Simulation summary

When MgAuGe (F-43m) is calculated with r²SCAN, the Au–Ge nearest-neighbor distance is 2.68 angstrom and the Mg–Au nearest-neighbor distance is 2.68 angstrom. When Sc3Cu2Si4 (C2/m) is calculated with r²SCAN, the Cu–Si nearest-neighbor distance is 2.31 angstrom and the Sc–Si nearest-neighbor distance is 2.72 angstrom. We ran r2SCAN+rVV10 on Ag2HfTe3 (P21/m) and found that its Hf–Te nearest-neighbor distance is 2.72 angstrom and its Ag–Te nearest-neighbor distance is 2.78 angstrom. When Ca7PoBr12 (R-3) is calculated with r2SCAN+rVV10, the Ca–Br nearest-neighbor distance is 2.83 angstrom and the Ca–Po nearest-neighbor distance is 3.15 angstrom. When La6RhPt2 (P21/c) is calculated with r²SCAN, the La–Rh nearest-neighbor distance is 2.78 angstrom and the La–Pt nearest-neighbor distance is 2.95 angstrom. When PdS6Br2 (P-1) is calculated with r2SCAN+rVV10, the S–S nearest-neighbor distance is 2.05 angstrom, the Pd–S nearest-neighbor distance is 2.30 angstrom and the Pd–Br nearest-neighbor distance is 2.46 angstrom. We ran r²SCAN on Sc2CoSi2 (Pbam) and found that its Co–Si nearest-neighbor distance is 2.36 angstrom and its Sc–Si nearest-neighbor distance is 2.68 angstrom. When Mg2NiZn3 (R-3m) is calculated with r²SCAN, the Ni–Zn nearest-neighbor distance is 2.51 angstrom and the Mg–Zn nearest-neighbor distance is 2.90 angstrom.